Within TM, YNbS4 in I4_1/a, no. 88 is found to have a me* of 1.19 m₀. Within HLE16, BaHfF6 in R-3m (remark: doubtful) is found to have a me* of 7.53 m₀. Within MVS, ordered In0.4Al0.4Ga0.2P0.8As0.2 in Imm2, no. 44 (remark: doubtful) is found to have a me* of 0.38 m₀. Within GGA-PBEsol, Ba2AlNbO6 in Fm-3m (remark: doubtful) is found to have a me* of 0.96 m₀. Ba4H4At3Br in I4mm, no. 107 was studied in TASK, where its me* equals 0.55 m₀. Within LDA, AuBO2 in C2/c, no. 15 (remark: doubtful: it relaxed to a cell whose proportions differ from the given one's by over 8%) is found to have a me* of 0.85 m₀. ordered Na1.5Li0.5BF5 in C2/m, no. 12 was studied in r²SCAN, where its me* equals 0.65 m₀. Within r²SCAN+rVV10, B5PAsSb3 in R3m, no. 160 is found to have a me* of 0.31 m₀.